Computed values

- Mg16MoAl12 in R3m: DFT (r2SCAN) saturation magnetisation μ_0M_s 0.016 T, spin polarization P at the Fermi energy -5 %
- Sr4PaNp3N8 in R-3m: DFT (r2SCAN) saturation magnetisation μ_0M_s 0.43 T, spin polarization P at the Fermi energy 98 %
- AgHf₅Sn₃ in P6₃/mcm: DFT (r2SCAN) occupation n_5p per Sn atom 3.0, occupied Sn 5p band centre relative to EF -3.03 eV
- SrCaBiCmO₆ in P1̄: DFT (r2SCAN) effective mass of holes in a direction inclined at 4° to [110] 5.4 m_0, effective mass of holes in a direction inclined at 6° to [11̄0] 8.9 m_0
- YVSi in P4/nmm: DFT (r2SCAN) EFG Vzz (Y) -2.48 ×10²¹ V/m², quadrupole asymmetry parameter for yttrium 0.00, EFG Vzz (V) 0.47 ×10²¹ V/m², quadrupole asymmetry parameter for vanadium 0.00, absolute value of the nuclear quadrupole coupling constant of vanadium 0.596 MHz, highest NQR transition frequency for V 0.128 MHz
- Al₃Fe₂La in Cmcm: DFT (r2SCAN) minimum iron–aluminum bond distance d_min 2.49 Å, minimum lanthanum–aluminum bond distance d_min 3.22 Å
- PtSe₂TeY₄ in P2/m: r2SCAN+rVV10 free-carrier plasma frequency 2.71 eV, RMS Fermi velocity 3.62 ×10⁵ m/s, figure of merit ρ0λ 25.9 ×10⁻¹⁶ Ω m², ωp,min 2.37 eV, max. plasma freq. 3.06 eV, resistivity scaling figure of merit ρλ for the best axis 20.7 ×10⁻¹⁶ Ω m²
- CdMn5Br12 in C2/m: r2SCAN+U+rVV10 conduction-band effective mass 1.70 m_0
- LaPRh₂Sn in P4/nmm: DFT (r2SCAN) average Bader volume of La 20.3 Å3, average Bader volume of Rh 18.9 Å3, average Bader volume of Sn 20.4 Å3, average Bader volume of P 16.1 Å3
- CaMg₇Ni₅ in Imm2: DFT (r2SCAN) real part of the dielectric constant at a wavelength of 633 nm -7.1, imaginary part of the dielectric function at 633 nm 15
- Sr2AuZnN in P21/m: DFT (r2SCAN) free-carrier plasma frequency 2.26 eV, RMS Fermi velocity 3.67 ×10⁵ m/s, figure of merit ρ0λ 38.6 ×10⁻¹⁶ Ω m², ωp,min 1.23 eV, max. plasma freq. 3.08 eV, resistivity scaling figure of merit ρλ for the best axis 23.1 ×10⁻¹⁶ Ω m²
- Ag₂InTe₄Tl in I4̄: r2SCAN+rVV10 minimum silver–tellurium bond distance d_min 2.77 Å, minimum indium–tellurium bond distance d_min 2.81 Å, minimum thallium–tellurium bond distance d_min 2.88 Å
- Cu₃La₂Si in Fmmm: DFT (r2SCAN) EFG Vzz (Si) -0.52 ×10²¹ V/m², quadrupole asymmetry parameter for silicon 0.14
- Cs2RbV3F12 in P-1: r2SCAN+U onset of opposite-spin states below the top of the valence band 3.39 eV, conduction band edge splitting ΔEc between spin channels 1.23 eV
- CuLa₃Pt₈ in R3m: DFT (r2SCAN) EFG Vzz (Cu) -2.54 ×10²¹ V/m², quadrupole asymmetry parameter for copper 0.00, absolute value of the nuclear quadrupole coupling constant of copper 13.5 MHz, highest NQR transition frequency for Cu 6.75 MHz
- NiRh3Ir12 in P4/mmm: DFT (r2SCAN) magnetic moment per atom 0.13 μB/atom